Simulation summary

Within DFT-LDA, Mn2AsCl [P4mm] (+2.4% biaxial strain in the (001) plane) is found to have a magnetization M of 0.00 μB/atom.
Within GGA-PBEsol, CuSO$_{4}$ [Pmn2$_{1}$] is found to have a magnetization M of 0.11 μB/atom.
Within SevenNet-l3i5 (machine-learned potential), Th2Tl [I4/mcm] (remark: without LO-TO splitting) is found to have a highest Γ-point phonon frequency of 136 1/cm.
HgCdSe2 [P3m1] was studied in GGA-PBE, where its calculated density equals 6.437 g/cm³, its ⟨d$_{NN}$⟩ equals 2.698 Å, its a equals 4.413 Å, its unit-cell parameter c equals 7.205 Å and its ⟨d⟩ from the Hg site to its 4 NNs equals 2.710 Å.
Within r2SCAN meta-GGA, TiNb2TaC4 [P2/m] (+3% uniaxial strain along [100]) is found to have a volume of 11.2 A^3/atom.
Within GGA-PBEsol, Ni$_{4}$GeSi$_{3}$ [P2$_{1}$] (under an applied pressure of 6 GPa) is found to have a volume of 11.8 A^3/atom.
Within SevenNet-0 (machine-learned potential), CeZrNi$_{4}$ [F-43m] (uniaxially strained by +3% along [111], zero transverse strain) is found to have a total energy per atom referenced to zero strain of 7.680 meV atom⁻¹ and a σ$_{uniaxial}$ (tensile > 0) of 5.373 GPa.
Within GGA-PBE, Zn$_{5}$Se$_{2}$Te$_{3}$ [R3m] (under biaxial strain of +2% in the (10-10) plane, other dimensions fixed) is found to have a ⟨d$_{NN}$⟩ of 2.596 Å, a distance from tellurium to the closest atom in its first coordination shell of 2.659 Å and a longest Te bond length in the first coordination shell of 2.718 Å.
cubic GeTe [Fm-3m] was studied in B3PW91 (remark: doubtful: the step to a band edge, which was taken from another method's bands, may not hold here), where its calculated direct band gap equals 0.732 eV.
Zn$_{2}$SeTe [P-4m2] was studied in DFT-LDA, where its lowest zone-center optical phonon frequency (negative if imaginary) equals 55.40 1/cm.
VC [P-6m2] was studied in WC, where its lowest zone-center optical phonon frequency (negative if imaginary) equals 508.3 1/cm.
ZrNbRu2Si2 [Pm] (at 6 GPa) was studied in GGA-PBEsol, where its density of states within about 0.4 eV of the Fermi energy equals 0.612 states/eV per atom.
Within GGA-PBEsol, Hf$_{3}$Zr [Pmm2] (under an applied pressure of 2 GPa) is found to have a longest Hf bond length in the first coordination shell of 3.157 Å and a ΔV/V$_{0}$ of -1.740 %.
Within PET-OMAD-S (machine-learned potential), Sn2CGe [P3m1] is found to have a G$_{VRH}$ of 31.42 GPa, a VRH Young's modulus of 82.40 GPa, a C11 of 103.4 GPa, a C12 of 49.97 GPa, a C13 of 51.80 GPa and a C33 of 150.2 GPa.
MnNiZn$_{2}$Te$_{4}$ [Pmm2] (biaxially strained by +1% in the (001) plane) was studied in PET-OMat-S (machine-learned potential), where its volume equals 28.3 A^3/atom.
Ga$_{8}$P$_{3}$NAs$_{4}$ [R3m] (biaxially strained by -0.75% in the (0001) plane) was studied in GFN1-xTB (tight binding), where its volume equals 21.7 A^3/atom.
Within PET-MAD-S 1.6 (machine-learned potential), K$_{4}$SnS$_{4}$ [P-43m] (biaxially strained by +0.75% in the (001) plane) is found to have a volume of 30.7 A^3/atom.
CsBeCrF$_{6}$ [P2$_{1}$/m] was studied in PBE+U, where its volume equals 16.0 A^3/atom.
TiCoAl4 [R-3m] was studied in AM05, where its density of states within about 0.2 eV of the Fermi energy equals 0.789 states/eV per atom.
CaAg5 [P6/mmm] was studied in AM05, where its ΔH$_{f}$ equals -0.15 eV atom⁻¹.
OsSnTe [Pmn2$_{1}$] was studied in GW (G0W0@PBE), where its calculated energy gap equals 0.84 eV.
Hg2SSe [P-4m2] (+1% biaxial strain in the (001) plane) was studied in Stillinger-Weber (force field), where its volume equals 26.8 A^3/atom.
Ga$_{4}$Al$_{3}$As$_{7}$ [Cm] (biaxially strained by -1.2% in the (100) plane) was studied in DFT-LDA, where its longest As bond length in the first coordination shell equals 2.438 Å and its lattice strain perpendicular to the (100) planes equals 0.696 %.
WMoS2Te2 [P-6m2] (+1.5% shear strain between [11-20] and [0001]) was studied in DFT-LDA, where its calculated energy gap equals 0.00 eV.
Within PET-OMat-S (machine-learned potential), NiSe [P4$_{2}$/mmc] is found to have a lowest zone-center optical phonon frequency (negative if imaginary) of 129.3 1/cm.
Ta$_{5}$CrN$_{6}$ [P-31m] was studied in GGA-PBE, where its density of states within about 0.4 eV of the Fermi energy equals 0.359 states/eV per atom.
delafossite AuAlO$_{2}$ [R-3m] was studied in GGA-PBEsol, where its volume equals 10.8 A^3/atom.
Within PBE+D3(BJ), Zr2Se3Te [Cm] (-0.5% biaxial strain in the (100) plane) (remark: doubtful) is found to have a density of states within about 0.2 eV of the Fermi energy of 0.162 states/eV per atom.
Within MACE-MPA-0 (machine-learned potential), BiRuO$_{3}$ [R3c] (remark: without LO-TO splitting) is found to have a highest Γ-point phonon frequency of 466 1/cm.
A two-dimensional (2D) nanosheet of GaSe (+1% uniaxial strain along the shortest lattice vector, other dimensions fixed) was studied in HSE06@PBE, where its calculated direct band gap equals 2.561 eV.
Within r2SCANh, KHfAsCl$_{2}$ [P-6m2] is found to have a calculated direct band gap of 1.634 eV.
Within revPBE, ZrTaNbN3 [C2/c] is found to have a density of states within about 0.4 eV of the Fermi energy of 0.345 states/eV per atom.